Calculated properties

At the DFT (LDA) level, H4Rb4S3Te [P1] (with the lattice vectors of K4H4TeS3) shows a calculated Eg of 1.0 eV.
According to PET-MAD-S 1.6 (machine-learned potential), Ag2LuSe6Sr2Y [Cm] has a formation energy per atom of -1.7 eV per atom.
According to DFT-PBEsol, B2InN6Sc2Y [Cm] (remark: without LO-TO splitting) has an ω_max(Γ) of 1360 cm⁻¹.
According to HISS, GeSbSc [P4/nmm] has a mean atomic volume of 21 Å³/atom.
At the HSE06+BSE level, ClKO2 [Cmcm] shows an EB of the lowest-lying direct exciton of 3.308 eV and an excitation energy of the lowest-lying bright excitonic state of 3.763 eV.
According to PBE0, Ba2Ga4S3SeTe4 [Pm] has a calculated Eg of 2.8 eV.
According to DFT (r2SCAN), Ga2Li2Se3Te [C2] (remark: without LO-TO splitting) has an ω_max(Γ) of 338 cm⁻¹.
At the DFT-PBEsol level, InPt2Si2 [C2/m] (remark: without LO-TO splitting) shows an ω_max(Γ) of 416 cm⁻¹.
At the DFT-PBEsol level, strontium monoaluminate (SrAl2O4) [C2] (-0.75% (010) biaxial strain) shows a strain energy Es of 0.660 meV/atom and a mean in-plane normal stress in the tension-positive convention of -1.035 GPa.
At the DFT (LDA) level, ScIrSi [P-62m] (remark: doubtful: it includes the strain energy of another functional's geometry) shows a formation energy per atom of -1.2 eV per atom.
According to HSE06+D3, AlCl3 [R-3] has a calculated Eg of 7.0 eV.
At the rSCAN level, ScAgCd2 [Fm-3m] shows an average DOS within approximately ±0.2 eV of the Fermi level of 0.429 states/eV per atom and a mean Fermi velocity ⟨vF⟩ of 6.071 10⁵ m/s.
At the DFT (r2SCAN) level, cadmium hafnate (CdHfO3) [R-3] shows a lowest q = 0 optical phonon frequency ν_opt (minus sign if imaginary) of 105.9 cm⁻¹.
According to MVS, Cd2Mg2Te5Zn [I-4m2] has a harmonic mean of the directional hole effective masses of 0.406 mₑ.
According to HSE06+D3(BJ), S2Se4TiZr2 [C2/m] has a calculated Eg of 0.9 eV.
According to DFT-PBEsol, BeCdSe2 [Pmc21] has a static k value of 10.
At the DFT (r2SCAN) level, BaAl2Te4 [Cccm] (remark: doubtful) shows a harmonic mean of the directional hole effective masses of 0.645 mₑ.
According to DFT-PBEsol, In2SSnTe2 [P3m1] has a lowest q = 0 optical phonon frequency ν_opt (minus sign if imaginary) of 50.91 cm⁻¹.
According to DFT-PBEsol, Pb2SSe3Sn2 [Pmm2] (+0.75% [010] uniaxial strain) (remark: without LO-TO splitting) has an ω_max(Γ) of 181 cm⁻¹.
At the TM level, Al3AsNP [P3m1] (+1% biaxial strain in (11-20), no Poisson relaxation) shows a strain energy Es of 2.474 meV/atom and a mean in-plane normal stress in the tension-positive convention of 2.312 GPa.
At the rev-vdW-DF2 level, Cu2SrTe2 [I4/mmm] (+2.4% [100] uniaxial strain, lateral dimensions fixed) shows a strain energy Es of 4.330 meV/atom and a uniaxial stress (+ tensile, − compressive) of 2.271 GPa.
At the hybrid DFT (HSE06) level, CdTiO3 [Cmc21] (on the lattice of ZnTiO3) shows a calculated Eg of 3.9 eV. In experiments on unstrained CdTiO3 (phase not stated), the band gap is 2.8 eV.
According to optPBE-vdW, InLuRb2S4 [P2/m] has a formation energy per atom of -1.5 eV per atom.
At the r2SCAN+D3(BJ) level, Ga2InSe2Te [P3m1] (+2.4% (0001) biaxial strain) shows a calculated Eg (direct) of 0.161 eV.